First-principles data

Crystal	Space group	Case	Theory	Remark	Result
monoclinic Mo4Sm2RaO16	C2/c, no. 15	-	HSE	4f levels left out	calculated Eg (direct) 5.05 eV; calculated band gap in the presence of spin-orbit coupling 5.04 eV
orthorhombic Sn3Ti7O20	Cmmm, no. 65	-	HSE	-	calculated VBM–CBM gap 3.30 eV
cubic UNiBa2O6	Fm-3m, no. 225	point defect Mn_i	r2SCAN+U	with the framework broken	binding energy of a single interstitial Mn atom -1.94 eV
monoclinic In5Cu2Ti4(10-1) slab	P2/m, no. 10	-	RPBE	-	E_ads(O) from RPBE -1.59 eV; adsorption energy of CO calculated with the RPBE functional -1.07 eV; ΔE(*O) − ΔE(*CO) (GGA-RPBE) -0.53 eV
hexagonal MgRbCl3	P63/mmc, no. 194	-	r2SCAN+rVV10	-	modulus of rigidity (G) 17 GPa; E-modulus 42 GPa
orthorhombic AlIr3Sc2(131) slab	Cmmm, no. 65	-	r²SCAN	-	WF 4.35 eV
triclinic Al6In17ScO36	P1, no. 1	-	r²SCAN	-	ρ 6.43 g cm⁻³; energy above the convex hull of competing phases 26 meV per atom; cohesive energy 5.07 eV per atom
tetragonal Ga2TeS2	I41md, no. 109	-	an optimally tuned hybrid (PBE-based, with a spin-orbit correction)	-	calculated lowest direct band gap minus fundamental band gap from the optimally tuned hybrid 0.09 eV
hexagonal Ga2BaO4	P6322, no. 182	-	r2SCAN+rVV10	-	ρ 5.14 g cm⁻³; energy above the convex hull of competing phases 34 meV per atom; cohesive energy 5.28 eV per atom
tetragonal SnBeCu2Se4(123) slab	I-4, no. 82	-	r2SCAN+rVV10	may be polar	surface energy γ 0.64 J/m2
orthorhombic Zn2Cu3La	Cmcm, no. 63	-	r²SCAN	-	compression modulus 87 GPa
orthorhombic SnCdCu2Te2Se2(010) slab	Fmm2, no. 42	-	r2SCAN+rVV10	-	surface energy γ 0.49 J/m2
orthorhombic Ce3As2S	Immm, no. 71	-	r²SCAN	the magnetic order is undecided	highest magnetic moment on any atom 1.00 Bohr magnetons; volume magnetization μ0M 0.00 T; Fermi-level spin polarization magnitude 0.00 %; lowest energy among non-FM spin configurations, referenced to FM -2 meV per magnetic atom
hexagonal AlPrLa	P63/mmc, no. 194	-	r²SCAN	-	mean atomic volume 30.3 Å³ per atom
Na2Pb2S3	R-3m	(01-15) surface	r2SCAN+rVV10	-	surface energy γ 0.37 J/m2
tetragonal Al3CuAs2Se2	P-4m2, no. 115	-	r2SCANh	-	calculated VBM–CBM gap 2.00 eV
Al5Sb3Te3	Pmm2	-	an optimally tuned hybrid (PBE-based)	-	tuned short-range Hartree–Fock exchange fraction 38.8 %; quadratic spread of the Wannier function used to tune the functional 3.07 Å²
triclinic Ru4Fe2Y3	P-1, no. 2	neutral point defect V_Fe	r2SCAN+rVV10	-	change in net magnetic moment per vacancy -6.18 Bohr magnetons
monoclinic MgTeO4	P2/c, no. 13	-	r2SCAN, without spin-orbit coupling, over all directions	-	average electron effective mass 0.40 m_0
Bi3TeS6	P21/m	-	r2SCAN+rVV10	-	mean atomic volume 25.9 Å³ per atom
trigonal SnLi2N2	P-3m1, no. 164	neutral point defect V_N, at the N-rich extreme	r2SCAN+rVV10	-	E_f 3.58 eV
orthorhombic Rh7Ru5	Cmmm, no. 65	-	r²SCAN	-	modulus of rigidity (G) 192 GPa; E-modulus 477 GPa
orthorhombic SnZnCu2Te2Se2	Fmm2, no. 42	-	HSE	-	calculated VBM–CBM gap 0.26 eV
Ti4SiC3	P63/mmc	no spin	r²SCAN	-	mean atomic volume 11.6 Å³ per atom